Calculated properties

Within r²SCAN+rVV10, the reaction Hf-O + H2 → Hf-H + H-O of one molecule with one Hf-O bond in non-crystalline HfAl2O5 (molecule alongside, prior to cleavage of one 1.93 Å bond chosen for its low-lying saddle point, between the attacked Hf (bonded to 7 O) and the leaving O (bonded to 2 Hf, angle at O 150°)) (remark: a learned potential made the glass) is found to have an attacked-Hf Bader charge of 2.61 e, a Bader charge q(O) of the leaving atom of -1.24 e, a net atomic charge of the molecule's attacking H from Bader analysis of 0.01 e and a QTAIM charge of the transferred H atom of -0.02 e.